Calculated properties

La5O2NS4 (C2/m) (at 600 K) was studied in r2SCAN, where its phonon frequency at 50% of cumulative κ_lat (grain size 100 nm) equals 53 cm^-1 and its phonon frequency at 90% of cumulative κ_lat (grain size 100 nm) equals 127 cm^-1.
Within r2SCAN, Lu3AlO6 (R-3, no. 148) (at 600 K) is found to have a phonon frequency at 50% of cumulative κ_lat (grain size 100 nm) of 64 cm^-1 and a phonon frequency at 90% of cumulative κ_lat (grain size 100 nm) of 152 cm^-1.
CaP2S6 (C2/c, no. 15) (at 300 K) was studied in r2SCAN, where its phonon frequency at 50% of cumulative κ_lat (grain size 100 nm) equals 61 cm^-1 and its phonon frequency at 90% of cumulative κ_lat (grain size 100 nm) equals 442 cm^-1.
Within r2SCAN, ZnSeO3 (Pbca) (at 300 K) is found to have a phonon frequency at 50% of cumulative κ_lat (grain size 100 nm) of 51 cm^-1 and a phonon frequency at 90% of cumulative κ_lat (grain size 100 nm) of 130 cm^-1.
Within r²SCAN+rVV10, Sr4BiNTe (I4mm, no. 107) (at 600 K) is found to have a phonon frequency at 50% of cumulative κ_lat (grain size 100 nm) of 47 cm^-1 and a phonon frequency at 90% of cumulative κ_lat (grain size 100 nm) of 348 cm^-1.
TmCuS2 (Pnma, no. 62) (at 300 K) was studied in r2SCAN, where its phonon frequency at 50% of cumulative κ_lat (grain size 100 nm) equals 46 cm^-1 and its phonon frequency at 90% of cumulative κ_lat (grain size 100 nm) equals 125 cm^-1.
LaY3S6 (P21/m, no. 11) (at 600 K) was studied in r2SCAN, where its phonon frequency at 50% of cumulative κ_lat (grain size 100 nm) equals 58 cm^-1 and its phonon frequency at 90% of cumulative κ_lat (grain size 100 nm) equals 134 cm^-1.
Within r2SCAN, Ca5Zr3F22 (P21212, no. 18) (at 300 K) is found to have a phonon frequency at 50% of cumulative κ_lat (grain size 100 nm) of 52 cm^-1 and a phonon frequency at 90% of cumulative κ_lat (grain size 100 nm) of 202 cm^-1.
Within r2SCAN, Zn2GeSiN4 (P21, no. 4) (at 300 K) is found to have a phonon frequency at 50% of cumulative κ_lat (grain size 100 nm) of 105 cm^-1 and a phonon frequency at 90% of cumulative κ_lat (grain size 100 nm) of 189 cm^-1.
Within r²SCAN+rVV10, Pt2SnS6 (C2/m, no. 12) (at 300 K) is found to have a phonon frequency at 50% of cumulative κ_lat (grain size 100 nm) of 88 cm^-1 and a phonon frequency at 90% of cumulative κ_lat (grain size 100 nm) of 142 cm^-1.
Within r²SCAN+rVV10, MgIn4SnSe8 (R3m, no. 160) (at 300 K) is found to have a phonon frequency at 50% of cumulative κ_lat (grain size 100 nm) of 29 cm^-1 and a phonon frequency at 90% of cumulative κ_lat (grain size 100 nm) of 79 cm^-1.
Within r²SCAN+rVV10, NiBSe3 (C2/m, no. 12) (at 600 K) is found to have a phonon frequency at 50% of cumulative κ_lat (grain size 100 nm) of 68 cm^-1 and a phonon frequency at 90% of cumulative κ_lat (grain size 100 nm) of 140 cm^-1.
Within r²SCAN+rVV10, Sb2S3 (antimony trisulfide) (P21/c, no. 14) (at 600 K) is found to have a phonon frequency at 50% of cumulative κ_lat (grain size 100 nm) of 39 cm^-1 and a phonon frequency at 90% of cumulative κ_lat (grain size 100 nm) of 113 cm^-1.
BaBi3Fe3TiO12 (R3, no. 146) (at 300 K) was studied in r²SCAN+U, where its phonon frequency at 50% of cumulative κ_lat (grain size 100 nm) equals 50 cm^-1 and its phonon frequency at 90% of cumulative κ_lat (grain size 100 nm) equals 215 cm^-1.
Within r2SCAN, carobbiite (potassium fluoride) (at 300 K) is found to have a phonon frequency at 50% of cumulative κ_lat (grain size 100 nm) of 99 cm^-1 and a phonon frequency at 90% of cumulative κ_lat (grain size 100 nm) of 157 cm^-1.
Within r2SCAN, NiAs-type AlAs (P63/mmc) (at 300 K) is found to have a phonon frequency at 50% of cumulative κ_lat (grain size 100 nm) of 111 cm^-1 and a phonon frequency at 90% of cumulative κ_lat (grain size 100 nm) of 227 cm^-1.
Within r2SCAN, warwickite MgGaO(BO3) (at 600 K) is found to have a phonon frequency at 50% of cumulative κ_lat (grain size 100 nm) of 105 cm^-1 and a phonon frequency at 90% of cumulative κ_lat (grain size 100 nm) of 395 cm^-1.
ZnSeO4 (zinc selenate) (Cmcm, no. 63) (at 300 K) was studied in r2SCAN, where its phonon frequency at 50% of cumulative κ_lat (grain size 100 nm) equals 80 cm^-1 and its phonon frequency at 90% of cumulative κ_lat (grain size 100 nm) equals 226 cm^-1.
LiMgAlH6 (P321, no. 150) (at 300 K) was studied in r2SCAN, where its phonon frequency at 50% of cumulative κ_lat (grain size 100 nm) equals 105 cm^-1 and its phonon frequency at 90% of cumulative κ_lat (grain size 100 nm) equals 203 cm^-1.
SrMg3(P2O7)2 (P21/c, no. 14) (at 300 K) was studied in r2SCAN, where its phonon frequency at 50% of cumulative κ_lat (grain size 100 nm) equals 76 cm^-1 and its phonon frequency at 90% of cumulative κ_lat (grain size 100 nm) equals 227 cm^-1.
Within r²SCAN+rVV10, ordered GeTe0.5Se0.5 (R3m, no. 160) (at 300 K) is found to have a phonon frequency at 50% of cumulative κ_lat (grain size 100 nm) of 58 cm^-1 and a phonon frequency at 90% of cumulative κ_lat (grain size 100 nm) of 89 cm^-1.
defect-spinel aluminum sulfide (at 600 K) was studied in r2SCAN, where its phonon frequency at 50% of cumulative κ_lat (grain size 100 nm) equals 76 cm^-1 and its phonon frequency at 90% of cumulative κ_lat (grain size 100 nm) equals 212 cm^-1.
Within r2SCAN, MgZn2WO6 (R3, no. 146) (at 300 K) is found to have a phonon frequency at 50% of cumulative κ_lat (grain size 100 nm) of 75 cm^-1 and a phonon frequency at 90% of cumulative κ_lat (grain size 100 nm) of 293 cm^-1.
Within r²SCAN+rVV10, ordered SrTe0.5Se0.5 (R-3m, no. 166) (at 300 K) is found to have a phonon frequency at 50% of cumulative κ_lat (grain size 100 nm) of 73 cm^-1 and a phonon frequency at 90% of cumulative κ_lat (grain size 100 nm) of 118 cm^-1.